First-principles data

At the DFT-PBEsol level, B1 MgO with 2 substitutional Be on the Mg sublattice per 16-formula-unit supercell (1 SQS cell, (111) film, biax. strain -1%, sp. gr. P1, apc ≤ bpc ≤ cpc) (remark: not checked against measurements; includes local shifts around the defects) shows a mean polar displacement of Mg along a of 0.026 Å, a mean polar displacement of Mg along b of 0.026 Å, a mean polar displacement of Mg along c of 0.010 Å and an ionic polarization from formal charges of 18.3 μC/cm².

At the r2SCAN+rVV10 level, B1 MgO with 1 substitutional Be on the Mg sublattice per 16-formula-unit supercell ((001) epilayer, -2% equibiaxial strain, Cm symmetry, pseudocubic axes chosen so that a ≤ b) (remark: not checked against measurements; includes local shifts around the defects) shows a mean polar displacement of Mg along a of 0.012 Å, a mean polar displacement of Mg along b of 0.012 Å, a mean polar displacement of Mg along c of 0.020 Å and an ionic polarization from formal charges of 10.1 μC/cm².

At the r2SCAN+rVV10 level, B1 MgO with 4 substitutional Be on the Mg sublattice per 16-formula-unit supercell (one quasi-random supercell, film orientation: (001), biaxial strain: -2%, space group: P1, pseudocubic axes: a ≤ b) (remark: not checked against measurements; includes local shifts around the defects) shows a mean polar displacement of Mg along a of 0.035 Å, a mean polar displacement of Mg along b of 0.040 Å, a mean polar displacement of Mg along c of 0.086 Å and an ionic polarization from formal charges of 50.5 μC/cm².